Simulation summary

With G₀W₀@r2SCAN, we obtain for LiTlF4 in No. 88 a calculated electronic energy gap Eg in the G0W0 approximation of 6.02 eV.
With G₀W₀@r2SCAN, we obtain for Pb3TiO6 in No. 146 a calculated electronic energy gap Eg in the G0W0 approximation of 2.75 eV.